Relaxed structures from a DFT study of interstitial H near the interface of orthorhombic HfO2(100) on amorphous SiO2

They can include metastable forms and reference structures, such as a clean host or a free molecule. Learned potentials proposed many of the starting structures, and made any amorphous part.

A periodic cell (HHf50O174Si37, net moment 1 μB), relaxed in r2SCAN:
262
Lattice="11.2608 0 0 0.0512 11.2991 0 0 0 25.829" pbc="T T T"
O 9.636 7.968 0.008
O 11.149 10.225 0.038
O 6.689 1.069 0.15
O 2.868 6.008 0.158
O 4.924 7.63 0.23
O 9.257 1.894 0.292
O 0.337 6.767 0.328
O 7.231 8.829 0.291
O 4.829 4.125 0.407
O 2.438 10.912 0.392
Hf 9.083 4.095 0.933
Hf 2.395 1.844 0.952
Hf 1.093 4.959 0.963
Hf 3.531 9.282 1.075
Hf 11.23 8.579 1.193
Hf 4.601 5.848 1.293
Hf 6.795 10.683 1.269
Hf 10.42 0.624 1.44
Hf 5.871 2.8 1.356
Hf 8.195 7.342 1.392
O 4.215 1.601 1.791
O 10.88 3.643 1.815
O 6.562 6.139 1.815
O 8.751 10.711 1.756
O 1.835 8.421 1.885
O 7.66 3.324 2.419
O 2.017 3.392 2.442
O 5.297 10.057 2.41
O 0.946 1.091 2.457
O 8.929 5.526 2.517
O 3.169 5.57 2.645
O 4.13 7.878 2.649
O 9.859 7.919 2.561
O 6.456 1.018 2.727
O 10.998 10.199 2.674
O 0.694 6.114 2.948
O 5.273 4.036 3.012
O 7.438 8.71 2.981
O 3.01 10.677 3.04
O 9.756 1.615 3.125
Hf 4.584 0.527 3.603
Hf 0.257 2.846 3.612
Hf 7.053 5.144 3.627
H 7.707 7.23 3.575
Hf 2.387 7.299 3.609
Hf 9.254 9.697 3.718
Hf 7.904 1.829 4.015
Hf 3.414 4.071 4.012
Hf 10.241 6.285 4.014
Hf 5.564 8.58 3.984
Hf 1.258 10.848 3.983
O 3.472 1.971 4.463
O 10.292 4.216 4.517
O 5.732 6.487 4.47
O 1.222 8.752 4.497
O 8.05 11.061 4.532
O 0.495 1.297 5.026
O 7.252 3.578 5.046
O 5.018 10.334 5.032
O 2.722 5.815 5.11
O 9.504 8.096 5.05
O 1.66 3.547 5.217
O 8.446 5.792 5.232
O 3.892 8.069 5.25
O 6.138 1.304 5.306
O 10.661 10.353 5.252
O 4.627 4.246 5.733
O 0.154 6.517 5.724
O 6.884 8.783 5.686
O 2.432 11.05 5.734
O 9.102 2.021 5.764
Hf 2.285 1.808 6.273
Hf 9.059 4.067 6.291
Hf 4.537 6.328 6.269
Hf 0.059 8.606 6.258
Hf 6.812 10.862 6.272
Hf 10.311 0.64 6.606
Hf 5.824 2.879 6.65
Hf 1.343 5.121 6.649
Hf 8.07 7.406 6.592
Hf 3.619 9.655 6.621
O 6.383 6.201 7.102
O 1.895 8.522 7.131
O 4.102 1.729 7.184
O 10.888 3.956 7.166
O 8.627 10.783 7.159
O 0.822 1.138 7.591
O 9.853 7.933 7.631
O 7.598 3.428 7.709
O 3.131 5.642 7.683
O 5.387 10.206 7.652
O 8.733 5.667 7.83
O 4.251 7.946 7.845
O 10.985 10.178 7.804
O 6.494 1.155 7.946
O 1.976 3.378 7.916
O 0.752 6.237 8.347
O 7.487 8.523 8.335
O 9.727 1.737 8.425
O 5.226 3.936 8.425
O 3.058 10.775 8.382
Hf 4.719 0.646 8.945
Hf 0.176 2.879 8.936
Hf 6.91 5.201 8.897
Hf 2.486 7.404 8.866
Hf 9.178 9.706 8.864
Hf 1.205 10.791 9.137
Hf 10.156 6.405 9.171
Hf 7.888 1.922 9.333
Hf 3.403 4.028 9.336
Hf 5.666 8.675 9.284
O 1.194 8.733 9.646
O 5.66 6.574 9.676
O 10.259 4.33 9.816
O 8.209 11.211 9.936
O 3.499 1.952 9.971
O 0.609 1.224 10.101
O 2.706 5.818 10.243
O 9.548 8.145 10.22
O 5.114 10.434 10.247
O 10.65 10.347 10.339
O 7.258 3.705 10.394
O 8.364 5.958 10.383
O 3.855 8.17 10.517
O 6.138 1.454 10.595
O 1.58 3.534 10.605
O 4.617 4.288 11.046
O 11.247 6.546 11.011
O 6.952 8.915 10.957
O 9.093 2.198 11.146
O 2.234 10.815 11.108
Hf 4.434 6.384 11.427
Hf 0.121 8.642 11.423
Hf 2.158 1.554 11.496
Hf 8.997 4.264 11.477
Hf 6.702 10.927 11.644
Hf 9.95 0.415 11.663
Hf 1.22 5.261 11.837
Hf 8.2 7.539 11.829
Hf 5.883 3.044 12.09
O 6.352 6.331 12.145
O 1.813 8.211 12.283
Hf 3.338 9.48 12.279
O 10.806 3.983 12.495
O 0.279 1.479 12.606
O 8.436 11.029 12.562
O 3.001 5.791 12.815
O 3.469 1 12.928
O 9.866 8.161 12.869
O 10.969 10.292 12.914
O 8.757 5.788 12.967
O 6.084 1.26 13.103
O 4.597 7.719 13.148
O 5.17 10.348 13.059
O 1.894 3.275 13.236
O 7.452 3.783 13.206
Si 0.278 2.874 13.398
O 7.271 8.238 13.539
O 4.536 3.412 13.575
Si 6.078 7.198 13.559
Si 4.784 0.506 13.754
O 0.791 5.84 13.764
Si 10.316 9.261 14
Si 7.799 5.131 14.127
O 2.72 9.853 14.154
Si 2.273 6.109 14.305
Si 3.155 3.498 14.365
O 6.461 5.978 14.605
O 0.324 8.702 14.816
O 11.002 2.698 14.862
O 9.187 9.604 15.107
O 2.878 4.871 15.162
O 2.555 7.424 15.173
Si 1.898 8.91 15.159
O 4.752 0.672 15.382
O 2.834 2.33 15.448
O 8.693 4.964 15.459
O 0.39 0.294 15.948
Si 11.036 1.762 16.178
Si 4.079 1.821 16.343
O 9.494 7.345 16.413
O 5.018 3.155 16.51
O 9.483 1.558 16.58
Si 9.198 8.936 16.6
Si 9.395 5.76 16.696
O 1.827 9.516 16.681
O 10.793 5.009 17.035
Si 0.59 10.459 17.125
O 0.562 2.619 17.3
O 7.466 3.083 17.265
O 7.773 9.141 17.399
O 10.44 9.659 17.375
Si 6.008 3.585 17.715
Si 8.656 2.171 17.821
O 3.658 1.387 17.854
Si 11.054 3.801 18.099
O 6.068 5.158 18.125
O 8.61 5.561 18.079
O 0.918 11.292 18.477
O 8.005 0.957 18.651
O 9.694 3.093 18.672
Si 7.064 8.901 18.867
O 5.545 2.748 19.017
Si 7.317 5.799 18.979
O 5.45 9.047 19.154
Si 4.239 1.847 19.318
O 0.681 4.306 19.323
O 7.3 7.369 19.275
O 1.276 6.886 19.666
Si 8.415 0.086 19.944
O 7.782 9.929 19.887
Si 0.334 10.933 19.941
O 10.045 11.262 20.014
O 4.702 0.536 20.116
O 0.54 9.352 20.062
O 3.285 2.659 20.369
O 7.463 5.051 20.397
Si 1.165 5.422 20.352
O 3.079 8.72 20.393
Si 1.546 8.22 20.552
Si 4.688 8.777 20.582
O 2.633 5.098 20.915
O 0.99 0.462 21.116
O 7.967 0.892 21.245
O 5.081 4.353 21.181
O 5.194 7.424 21.323
Si 3.57 3.901 21.411
O 0.177 5.507 21.638
Si 4.683 0.175 21.699
Si 6.582 4.615 21.675
O 5.076 9.907 21.684
O 1.078 7.922 22.08
O 7.226 3.264 22.257
O 3.256 0.421 22.355
Si 7.228 1.668 22.413
Si 1.687 0.667 22.542
O 5.731 1.079 22.532
O 6.498 5.765 22.816
Si 0.452 6.603 22.806
Si 5.461 7.013 22.871
O 3.388 3.668 23.012
O 1.399 2.146 23.137
O 4.078 6.678 23.622
O 10.353 6.759 23.658
O 6.168 8.206 23.737
O 1.222 10.889 23.651
O 8.076 1.389 23.767
O 1.608 6.186 23.84
Si 2.522 2.849 24.117
Si 2.815 6.941 24.635
O 3.313 1.729 24.951
O 2.645 8.47 25.134
Si 10.147 6.424 25.245
Si 5.863 8.661 25.24
Si 1.136 11.066 25.238
Si 7.884 1.909 25.258
O 1.88 3.576 25.481
O 10.645 4.779 25.501
O 7.396 3.411 25.611
O 5.191 10.089 25.62
O 0.581 1.236 25.759
O 8.596 5.876 25.775

A periodic cell (HHf50O174Si37, charge +1), relaxed in r2SCAN:
262
Lattice="11.2608 0 0 0.0512 11.2991 0 0 0 25.829" pbc="T T T"
O 9.615 7.981 0.01
O 11.125 10.238 0.029
O 6.693 1.076 0.117
O 2.831 6.02 0.15
O 4.887 7.651 0.198
O 9.25 1.913 0.298
O 0.297 6.753 0.343
O 7.2 8.836 0.279
O 4.816 4.134 0.394
O 2.412 10.921 0.385
Hf 2.386 1.837 0.932
Hf 9.045 4.108 0.936
Hf 1.063 4.937 0.904
Hf 3.518 9.295 1.061
Hf 4.576 5.874 1.247
Hf 11.234 8.586 1.174
Hf 6.784 10.694 1.24
Hf 5.843 2.771 1.299
Hf 10.402 0.612 1.433
Hf 8.178 7.385 1.408
O 4.204 1.573 1.767
O 6.521 6.171 1.82
O 8.733 10.697 1.757
O 10.828 3.731 1.861
O 1.832 8.418 1.89
O 7.633 3.316 2.374
O 1.989 3.403 2.414
O 5.315 10.057 2.403
O 0.92 1.106 2.458
O 8.808 5.603 2.627
O 4.149 7.895 2.624
O 9.89 7.902 2.553
O 6.448 1.019 2.705
O 3.208 5.579 2.658
O 10.98 10.195 2.672
O 5.25 3.957 2.997
O 0.718 6.118 2.968
O 7.473 8.601 3.013
O 3.002 10.672 3.024
O 9.745 1.64 3.11
Hf 4.582 0.512 3.595
Hf 0.24 2.845 3.602
Hf 6.947 5.056 3.552
Hf 2.434 7.32 3.603
Hf 9.226 9.649 3.712
Hf 7.891 1.804 3.995
Hf 3.39 4.061 4.001
Hf 10.308 6.275 3.978
Hf 5.623 8.56 3.952
Hf 1.249 10.84 3.973
O 3.457 1.963 4.444
O 5.738 6.473 4.434
O 10.227 4.252 4.529
O 1.229 8.741 4.493
O 8.052 11.05 4.518
O 0.484 1.287 5.021
O 7.252 3.537 5.018
O 5.035 10.319 5.02
O 2.72 5.816 5.114
O 9.502 8.034 5.061
O 1.636 3.547 5.195
O 3.902 8.062 5.223
O 6.129 1.292 5.293
O 8.173 5.779 5.31
O 10.656 10.32 5.252
O 4.633 4.243 5.705
O 0.136 6.496 5.74
O 6.903 8.795 5.694
O 2.435 11.042 5.721
O 9.107 1.997 5.762
H 7.306 5.707 5.902
Hf 4.522 6.336 6.246
Hf 2.289 1.801 6.261
Hf 9.101 3.994 6.313
Hf 0.096 8.597 6.256
Hf 6.821 10.871 6.27
Hf 10.335 0.616 6.607
Hf 5.821 2.871 6.641
Hf 3.646 9.655 6.604
Hf 1.361 5.119 6.657
Hf 8.139 7.539 6.667
O 6.435 6.156 7.015
O 1.923 8.512 7.12
O 4.108 1.724 7.171
O 10.909 3.934 7.159
O 8.642 10.753 7.156
O 0.841 1.139 7.589
O 7.608 3.434 7.693
O 3.151 5.644 7.675
O 9.908 7.969 7.665
O 5.408 10.205 7.652
O 8.763 5.697 7.812
O 4.286 7.936 7.813
O 11.015 10.193 7.809
O 6.51 1.159 7.935
O 1.994 3.381 7.904
O 0.772 6.231 8.344
O 9.739 1.74 8.41
O 5.244 3.94 8.407
O 7.511 8.537 8.353
O 3.082 10.765 8.368
Hf 4.736 0.648 8.944
Hf 0.203 2.87 8.945
Hf 6.945 5.195 8.9
Hf 2.511 7.405 8.862
Hf 9.222 9.734 8.896
Hf 1.239 10.79 9.146
Hf 10.183 6.404 9.185
Hf 7.906 1.921 9.338
Hf 3.425 4.024 9.333
Hf 5.668 8.688 9.294
O 5.688 6.572 9.635
O 1.209 8.728 9.638
O 10.276 4.328 9.805
O 8.229 11.219 9.937
O 3.515 1.95 9.963
O 0.629 1.223 10.101
O 2.726 5.817 10.232
O 9.566 8.152 10.225
O 5.121 10.444 10.253
O 7.282 3.709 10.376
O 8.387 5.958 10.378
O 10.678 10.354 10.35
O 3.879 8.167 10.487
O 6.158 1.456 10.59
O 1.601 3.533 10.596
O 6.963 8.92 10.949
O 4.642 4.291 11.031
O 11.266 6.544 11.013
O 9.111 2.198 11.144
O 2.252 10.813 11.105
Hf 4.45 6.383 11.414
Hf 0.146 8.641 11.433
Hf 2.178 1.553 11.501
Hf 9.018 4.265 11.482
Hf 9.972 0.417 11.681
Hf 6.716 10.929 11.653
Hf 1.245 5.26 11.839
Hf 8.218 7.543 11.83
Hf 5.898 3.044 12.095
O 6.365 6.342 12.124
O 1.845 8.204 12.268
Hf 3.36 9.486 12.295
O 10.827 3.983 12.489
O 0.302 1.481 12.606
O 8.452 11.029 12.562
O 3.031 5.79 12.808
O 3.49 0.987 12.922
O 9.885 8.159 12.866
O 10.987 10.288 12.921
O 8.768 5.791 12.962
O 6.101 1.261 13.101
O 4.612 7.731 13.124
O 5.196 10.347 13.069
O 1.914 3.277 13.228
O 7.469 3.788 13.193
Si 0.298 2.877 13.401
Si 6.089 7.205 13.545
O 7.284 8.243 13.528
O 4.548 3.405 13.564
Si 4.804 0.506 13.762
O 0.821 5.84 13.757
Si 10.332 9.253 14.008
Si 7.809 5.135 14.126
O 2.727 9.853 14.152
Si 2.302 6.109 14.303
Si 3.172 3.493 14.367
O 6.463 5.979 14.584
O 0.343 8.684 14.808
O 11.019 2.699 14.86
O 9.198 9.596 15.106
O 2.903 4.869 15.157
O 2.585 7.427 15.164
Si 1.912 8.906 15.163
O 4.766 0.674 15.384
O 2.842 2.321 15.437
O 8.692 4.967 15.459
O 0.39 0.288 15.945
Si 11.037 1.758 16.176
Si 4.082 1.819 16.346
O 9.495 7.341 16.412
O 5.009 3.16 16.507
O 9.478 1.561 16.557
Si 9.199 8.931 16.604
Si 9.394 5.757 16.704
O 1.835 9.514 16.679
O 10.789 5 17.034
Si 0.594 10.454 17.123
O 7.458 3.084 17.245
O 0.558 2.611 17.303
O 7.774 9.139 17.398
O 10.447 9.652 17.372
Si 6.006 3.589 17.71
Si 8.645 2.165 17.799
O 3.659 1.38 17.852
Si 11.043 3.79 18.1
O 6.067 5.16 18.123
O 8.608 5.562 18.085
O 0.926 11.281 18.477
O 7.99 0.946 18.619
O 9.679 3.081 18.66
Si 7.055 8.904 18.864
O 5.544 2.748 19.011
Si 7.312 5.803 18.982
O 5.438 9.05 19.144
Si 4.239 1.848 19.315
O 0.658 4.296 19.331
O 7.29 7.373 19.275
O 1.246 6.883 19.666
Si 8.403 0.094 19.922
O 7.772 9.935 19.884
Si 0.319 10.93 19.933
O 10.035 11.281 19.993
O 4.707 0.544 20.122
O 0.505 9.349 20.072
O 3.274 2.663 20.355
O 7.454 5.06 20.405
Si 1.134 5.419 20.354
O 3.053 8.722 20.376
Si 1.521 8.218 20.548
Si 4.662 8.776 20.564
O 2.599 5.098 20.925
O 0.983 0.458 21.105
O 7.954 0.919 21.213
O 5.061 4.369 21.155
O 5.161 7.419 21.306
Si 3.555 3.906 21.392
O 0.141 5.507 21.639
Si 4.68 0.17 21.7
Si 6.556 4.621 21.67
O 5.048 9.897 21.676
O 1.064 7.917 22.082
O 7.186 3.267 22.264
O 3.254 0.43 22.357
Si 7.221 1.67 22.398
Si 1.682 0.664 22.526
O 5.738 1.05 22.547
O 6.454 5.765 22.82
Si 0.416 6.605 22.801
Si 5.426 7.019 22.854
O 3.391 3.666 22.999
O 1.392 2.141 23.128
O 4.036 6.706 23.612
O 1.21 10.892 23.641
O 8.098 1.398 23.744
O 10.32 6.767 23.661
O 6.143 8.213 23.717
O 1.562 6.185 23.852
Si 2.521 2.845 24.091
Si 2.772 6.957 24.622
O 3.313 1.74 24.947
O 2.587 8.48 25.142
Si 7.895 1.921 25.228
Si 10.117 6.429 25.245
Si 5.838 8.677 25.213
Si 1.113 11.074 25.222
O 1.862 3.572 25.452
O 10.608 4.767 25.477
O 7.392 3.419 25.58
O 5.169 10.104 25.605
O 0.561 1.243 25.758
O 8.581 5.884 25.819

A periodic cell (HHf50O174Si37, charge +1), relaxed in HSE06:
262
Lattice="11.2608 0 0 0.0512 11.2991 0 0 0 25.829" pbc="T T T"
O 9.641 7.989 0.009
O 11.174 10.241 0.037
O 6.752 1.052 0.128
O 2.854 6.032 0.196
O 4.923 7.713 0.194
O 7.236 8.85 0.249
O 9.286 1.92 0.278
O 0.305 6.752 0.343
O 2.455 10.947 0.373
O 4.879 4.164 0.652
Hf 2.417 1.855 0.933
Hf 9.06 4.117 0.927
Hf 1.048 4.935 0.908
Hf 3.545 9.334 1.088
Hf 11.271 8.584 1.178
Hf 5.93 2.704 1.315
Hf 4.616 5.995 1.272
Hf 6.828 10.669 1.266
Hf 10.443 0.613 1.416
Hf 8.209 7.398 1.397
O 8.776 10.714 1.747
O 4.231 1.561 1.766
O 10.846 3.708 1.833
O 6.554 6.179 1.909
O 1.863 8.432 1.907
O 0.953 1.108 2.444
O 2.005 3.437 2.424
O 7.656 3.356 2.407
O 5.33 10.063 2.41
O 9.915 7.912 2.549
O 8.888 5.619 2.564
O 4.17 7.897 2.619
O 6.475 1.031 2.712
O 11.009 10.2 2.666
O 3.418 5.568 2.775
O 0.793 6.096 2.955
O 7.493 8.652 2.97
O 3.018 10.668 3.011
O 9.773 1.63 3.096
O 5.318 3.722 3.239
Hf 4.581 0.502 3.592
Hf 0.243 2.835 3.601
Hf 2.444 7.308 3.618
Hf 7.14 5.162 3.667
Hf 9.26 9.661 3.711
Hf 7.954 1.799 4.018
H 5.656 3.213 3.987
Hf 10.321 6.287 4.01
Hf 5.651 8.56 3.968
Hf 1.262 10.837 3.98
Hf 3.305 4.059 4.076
O 3.455 1.951 4.459
O 10.293 4.225 4.505
O 5.845 6.497 4.483
O 1.262 8.742 4.506
O 8.077 11.067 4.519
O 0.504 1.283 5.013
O 7.266 3.574 5.032
O 9.544 8.077 5.039
O 5.049 10.318 5.014
O 1.632 3.531 5.227
O 2.702 5.814 5.155
O 8.465 5.817 5.188
O 3.946 8.036 5.226
O 10.685 10.337 5.244
O 6.147 1.322 5.289
O 9.127 2.029 5.749
O 4.63 4.23 5.723
O 0.161 6.506 5.737
O 6.938 8.807 5.667
O 2.456 11.038 5.714
Hf 2.287 1.775 6.28
Hf 9.076 4.074 6.295
Hf 4.556 6.311 6.278
Hf 0.077 8.598 6.266
Hf 6.819 10.866 6.267
Hf 10.317 0.624 6.611
Hf 8.088 7.409 6.593
Hf 3.638 9.632 6.609
Hf 5.824 2.865 6.702
Hf 1.35 5.121 6.691
O 6.403 6.197 7.099
O 1.919 8.513 7.128
O 4.106 1.732 7.189
O 10.888 3.959 7.17
O 8.635 10.786 7.155
O 0.825 1.126 7.584
O 9.864 7.93 7.628
O 5.397 10.202 7.634
O 7.612 3.426 7.702
O 3.153 5.636 7.699
O 8.746 5.667 7.81
O 4.27 7.937 7.828
O 10.994 10.173 7.8
O 6.493 1.157 7.94
O 1.975 3.375 7.916
O 7.501 8.521 8.317
O 9.738 1.734 8.409
O 5.239 3.937 8.425
O 0.768 6.241 8.35
O 3.068 10.768 8.358
Hf 4.721 0.629 8.949
Hf 0.18 2.864 8.942
Hf 6.927 5.195 8.903
Hf 2.508 7.401 8.875
Hf 9.19 9.697 8.866
Hf 1.221 10.773 9.146
Hf 10.168 6.392 9.179
Hf 7.904 1.908 9.343
Hf 5.684 8.662 9.282
Hf 3.407 4.016 9.352
O 1.205 8.725 9.642
O 5.678 6.57 9.67
O 10.273 4.325 9.813
O 8.233 11.209 9.932
O 3.514 1.943 9.973
O 0.627 1.213 10.094
O 2.717 5.811 10.246
O 9.561 8.133 10.214
O 5.14 10.424 10.231
O 10.664 10.335 10.337
O 7.277 3.695 10.387
O 8.38 5.945 10.374
O 3.872 8.16 10.499
O 6.157 1.443 10.589
O 1.599 3.525 10.601
O 6.977 8.915 10.936
O 4.634 4.288 11.036
O 11.257 6.535 11.005
O 9.112 2.192 11.13
O 2.253 10.807 11.098
Hf 4.441 6.377 11.424
Hf 0.125 8.628 11.425
Hf 2.165 1.541 11.499
Hf 9.007 4.254 11.482
Hf 6.708 10.919 11.647
Hf 9.957 0.403 11.665
Hf 1.231 5.252 11.844
Hf 8.205 7.531 11.827
Hf 5.89 3.036 12.092
O 6.359 6.338 12.135
O 1.822 8.199 12.266
Hf 3.339 9.467 12.298
O 10.817 3.971 12.494
O 0.288 1.473 12.596
O 8.439 11.039 12.556
O 3.013 5.783 12.814
O 3.47 0.984 12.928
O 9.869 8.154 12.863
O 10.963 10.277 12.911
O 8.758 5.782 12.959
O 6.083 1.253 13.092
O 4.604 7.718 13.133
O 5.173 10.348 13.051
O 1.9 3.266 13.233
O 7.456 3.788 13.194
Si 0.289 2.863 13.399
Si 6.083 7.202 13.549
O 7.271 8.243 13.52
O 4.534 3.397 13.558
Si 4.787 0.503 13.753
O 0.809 5.825 13.759
Si 10.317 9.246 14.002
Si 7.797 5.135 14.122
O 2.718 9.833 14.158
Si 2.286 6.097 14.305
Si 3.163 3.487 14.362
O 6.459 5.983 14.588
O 0.328 8.687 14.805
O 11.014 2.676 14.856
O 9.189 9.585 15.107
O 2.892 4.859 15.156
O 2.559 7.412 15.17
Si 1.896 8.893 15.163
O 4.763 0.671 15.375
O 2.843 2.32 15.439
O 8.678 4.975 15.458
O 0.381 0.286 15.969
Si 11.026 1.754 16.182
Si 4.086 1.816 16.337
O 9.488 7.339 16.418
O 5.01 3.156 16.501
O 9.468 1.563 16.555
Si 9.193 8.926 16.604
Si 9.38 5.758 16.702
O 1.818 9.501 16.678
O 10.77 4.997 17.035
Si 0.585 10.442 17.13
O 7.449 3.08 17.246
O 0.539 2.613 17.308
O 7.771 9.133 17.404
O 10.437 9.645 17.373
Si 6 3.591 17.703
O 3.667 1.378 17.844
Si 8.636 2.163 17.796
Si 11.023 3.792 18.101
O 6.064 5.16 18.12
O 8.597 5.568 18.085
O 0.924 11.253 18.49
O 7.993 0.942 18.617
O 9.663 3.081 18.658
Si 7.052 8.903 18.867
O 5.535 2.76 19.004
Si 7.303 5.805 18.981
O 5.436 9.047 19.15
Si 4.238 1.853 19.302
O 0.626 4.301 19.338
O 7.278 7.373 19.28
O 1.22 6.882 19.668
Si 8.402 0.094 19.921
O 7.765 9.939 19.883
Si 0.313 10.92 19.945
O 10.031 11.275 20
O 4.71 0.557 20.115
O 0.49 9.342 20.105
O 3.274 2.665 20.341
O 3.042 8.712 20.348
O 7.441 5.066 20.406
Si 1.129 5.417 20.351
Si 1.516 8.21 20.546
Si 4.646 8.777 20.559
O 2.608 5.099 20.88
O 0.974 0.453 21.115
O 7.962 0.932 21.205
O 5.057 4.364 21.172
O 5.129 7.429 21.324
Si 3.547 3.908 21.375
Si 4.677 0.181 21.688
Si 6.551 4.629 21.673
O 0.176 5.494 21.665
O 5.013 9.905 21.666
O 1.096 7.903 22.086
O 3.258 0.467 22.346
O 7.181 3.274 22.267
Si 7.225 1.677 22.387
Si 1.685 0.667 22.525
O 5.751 1.042 22.534
O 6.45 5.78 22.816
Si 0.447 6.603 22.814
Si 5.423 7.034 22.863
O 3.352 3.679 22.977
O 1.382 2.131 23.145
O 1.243 10.884 23.641
O 8.106 1.403 23.73
O 4.061 6.711 23.665
O 10.345 6.773 23.661
O 6.144 8.243 23.701
O 1.586 6.204 23.88
Si 2.512 2.855 24.088
Si 2.788 6.969 24.662
O 3.344 1.785 24.947
Si 7.932 1.908 25.219
Si 10.125 6.44 25.24
O 2.604 8.49 25.175
Si 5.867 8.728 25.193
Si 1.154 11.079 25.219
O 1.87 3.585 25.452
O 10.606 4.78 25.475
O 7.4 3.393 25.593
O 5.21 10.144 25.616
O 0.6 1.245 25.748
O 8.584 5.898 25.801
